Simulation summary

Calculations on V_Se^0 in TiSSe in P3m1, trigonal (27-atom simulation cell) with PBE+D3(BJ) yield a mean outward NN displacement Δr around the defect of 0.266 Å and a maximum host-atom displacement of 0.269 Å.

Calculations on Al5InN6(010) in C2/m, monoclinic (13.3 Å thick film) with LDA yield an ionisation energy of 4.65 eV.

Calculations on the (11-20) surface of InGa2Al2As5 in R3m (6.1 Å film) with PET-OMat-S (machine-learned potential) yield a surface energy per unit area of 0.59 J/m².

With GGA-PBEsol, we obtain for Ge substituting for Si in MnP-type NiSi in Pnma (12.5% Ge) a density of states within about 0.4 eV of the Fermi energy of 0.278 states/eV per atom.